Calculated properties

compound & system & functional & remark & quadrupole coupling C_Q of ⁷¹Ga [MHz] & field-gradient asymmetry η \\
\hline
amorphous-phase InGaZnO$_{4}$ & Ga atom (bonded to 4 O; 3.61 Å from the defect) at interstitial H (charge -1; as H on metal; nearest metals In at 1.7 Å, Ga at 1.9 Å, Ga at 2.9 Å, In at 3.4 Å and In at 3.5 Å) & r2SCAN meta-GGA & such values missed their lab check; a learned potential made the glass; usually not the lowest form at this charge; the sign means little, as η is near 1 & -16.1 & 0.99 \\